{"compound": "4-layer stack of BN in Ab Ca Ab Ba stacking", "system": "stacking listed bottom to top, anions in uppercase", "method": "HSE06 on r2SCAN+rVV10 geometries", "remark": "not checked against measurements", "calculated E_gap [eV]": 5.59}
{"compound": "tetragonal (P42/nmc) HfO2 with Ce on 6.25% of the cation sites, with the dopants filling adjacent cation planes in turn, normal to the polar phase's c axis", "system": "stress-free, Hf30Ce2O64 cell", "method": "HSE", "remark": "not checked against measurements", "calculated E_gap (counting any defect levels) [eV]": 4.29}
{"compound": "zinc blende AlN with Mg on 8.33% of the cation sites and O on 8.33% of the anion sites", "system": "stress-free, one quasi-random Al44Mg4N44O4 cell", "method": "HSE06 on r2SCAN+rVV10 geometries", "remark": "this method missed its lab check", "calculated E_gap (counting any defect levels) [eV]": 4.36}
{"compound": "HfO2 with the monoclinic P21/c crystal structure", "system": "coherent with the (111) plane of the polar phase at -3% biaxial strain, in its own most stable orientation", "method": "r2SCAN+rVV10", "remark": "not checked against measurements; the monoclinic phase is strongly distorted", "calculated E_gap [eV]": 5.03}
{"compound": "a 5-layer stack of WSe2 in AbA CaC BcB CbC BcB stacking", "system": "sites lettered from the bottom, anions in capitals", "method": "HSE06 on r2SCAN+rVV10 geometries", "remark": "not checked against measurements", "calculated E_gap [eV]": 1.61}
{"compound": "Pca2₁ Hf0.5Zr0.5O2 with 6.25% Y on cation sites, compensated by vacancies on 1.56% of O sites", "system": "ε = 0% (biaxial), (111) film, Hf15Zr15Y2O63 SQS supercell, uniform P reversal, oxygen moving across the cation planes via a Pbcm structure", "method": "HSE06 on r2SCAN+rVV10 geometries", "calculated E_gap (at the transition state) [eV]": 4.92}
{"compound": "bilayer of GaSe-type Ga2SSe (Se-Ga-Ga-S from the bottom) on H-MoTe2 in AbA BccB stacking", "system": "stacking listed bottom to top, anions in uppercase, layers strained to a common in-plane lattice constant", "method": "HSE06 on r2SCAN+rVV10 geometries", "remark": "not checked against measurements", "calculated E_gap [eV]": 1.35}
{"compound": "a bilayer of MoSSe (Se-Mo-S from the bottom) on WSe2 in AbA CbC stacking", "system": "sites lettered from the bottom, anions in capitals, strained to a common lattice", "method": "HSE06 on r2SCAN+rVV10 geometries", "remark": "not checked against measurements", "calculated E_gap [eV]": 1.64}